Simulation summary

| Formula | Symmetry | System | Method | Remark | Result |
|---|---|---|---|---|---|
| magnesium oxide MgO | - | Nb substituting for Mg, charge +1, spin 1, about D4h symmetry, nucleus: O with 1 Nb at 2.11 Å and 5 Mg at 2.12 to 2.15 Å, 2.11 Å from the atom with the most spin, mean of 4 alike | r2SCAN on HSE06 geometries | - | quadrupole coupling eQVzz/h of ¹⁷O 1.13 MHz; net spin on the atom (in its Voronoi cell) 0.059 electrons |
| zircon (ZrSiO4) | - | La substituting for Zr neighboring interstitial H, charge +2, spin 1, about C1 symmetry, nucleus: O with 1 Si at 1.64 Å and 2 Zr at 2.15 to 2.79 Å, with the most spin | r2SCAN on HSE06 geometries | the defect's images may have set the spin's place | quadrupole coupling eQVzz/h of ¹⁷O -8.90 MHz; net spin on the atom (in its Voronoi cell) 0.526 electrons |
| low quartz (SiO2) | - | Ga substituting for Si neighboring Zr substituting for Si, charge 0, spin 1/2, about C1 symmetry, nucleus: O with 1 Si at 1.61 Å and 1 Ga at 1.80 Å, 2.46 Å from the atom with the most spin | r2SCAN on HSE06 geometries | HSE06, which gave the structure, may spread the hole too far | quadrupole coupling eQVzz/h of ¹⁷O -3.20 MHz; net spin on the atom (in its Voronoi cell) 0.213 electrons |
| alpha-Al2O3 | R-3c | N on O's site next to interstitial Cu, charge +3, spin 3/2, about C1 symmetry, nucleus: O with 4 Al at 1.90 to 2.13 Å and 1 Cu at 1.92 Å, 2.74 Å from the atom with the most spin, mean of 2 alike | r2SCAN on HSE06 geometries | the sign means little, as η is near 1 | quadrupole coupling eQVzz/h of ¹⁷O -3.10 MHz |